Simulation summary

compound; case; method; remark; ⁷¹Ga C_Q [MHz]
amorphous phase of InGaZnO4 (3 K/ps quench); "Ga atom (bonded to 4 O; 3.52 Å from the defect) at interstitial H (charge -1; as a hydroxyl; nearest metals Zn at 2.3 Å, Zn at 2.5 Å, In at 2.6 Å, In at 2.6 Å and Ga at 3.0 Å)"; LAK on r2SCAN geometries; "such values missed their lab check; a learned potential made the glass; it may ionize in a larger cell; metals trap two of the electrons, and in HSE06 such forms are almost never as stable as charge +1; the sign means little, as η is near 1"; -13.9